## InMg<sub>2</sub>O<sub>6</sub>Sb [R3, No. 146]
PET-OMat-S (machine-learned potential) results
Hill shear modulus: 75.51 GPa
VRH-averaged elastic modulus E: 193.2 GPa
second-order elastic constant C<sub>11</sub>: 260.1 GPa
second-order elastic constant C<sub>12</sub>: 106.2 GPa
second-order elastic constant C<sub>13</sub>: 88.66 GPa
second-order elastic constant C<sub>33</sub>: 231.8 GPa